According to r2SCAN+rVV10, cubic CaTe(100) deposited on orthorhombic Si₂N₂O(110) has a work of separation (WoS) of 0.887 J/m^2, a minimum distance across the interface d_min of 2.34 Å and an interfacial dipole shift of -0.882 eV.

According to r2SCAN+rVV10, β-Ta₂N(10-10) deposited on D88 Ti₅Si₃(10-10) has a work of separation (WoS) of 4.69 J/m^2, a minimum distance across the interface d_min of 2.05 Å and a contact potential difference Φ(film) − Φ(substrate) of 0.602 eV.

According to r2SCAN+rVV10, hexagonal AlN(11-20) deposited on rhombohedral Al₂O₃(01-12), coincidence cell 2 has a work of separation (WoS) of 3.71 J/m^2, a minimum distance across the interface d_min of 1.80 Å and an interfacial dipole shift of -0.197 eV.

At the r2SCAN+rVV10 level, Pm-3m Ca3SnO(110) on Ibam Ba2ZnBi2(010) shows a work of separation (WoS) of 0.513 J/m^2, a minimum distance across the interface d_min of 3.27 Å and an interfacial dipole shift of -0.265 eV.

According to r2SCAN+rVV10, face-centered cubic Rh(110) deposited on orthorhombic Pd₃B(001) has a work of separation (WoS) of 3.61 J/m^2, a minimum distance across the interface d_min of 2.10 Å and a contact potential difference Φ(film) − Φ(substrate) of -0.485 eV.

According to r2SCAN+rVV10, tetragonal MgF₂(100) deposited on cubic BaSnO₃(100), coincidence cell 2 has a work of separation (WoS) of 0.820 J/m^2, a minimum distance across the interface d_min of 2.09 Å and an interfacial dipole shift of 1.54 eV.

At the r2SCAN+rVV10 level, tetragonal Ta₂Se(001) deposited on tetragonal Ba₂ZrO₄(001) (remark: this method failed a lab check: work of separation) shows a work of separation (WoS) of 0.432 J/m^2.

At the r2SCAN+rVV10 level, cubic RbMnF₃(111) deposited on 6H SiC(0001)B shows a work of separation (WoS) of 2.22 J/m^2, a minimum distance across the interface d_min of 1.86 Å and an interfacial dipole shift of -0.461 eV.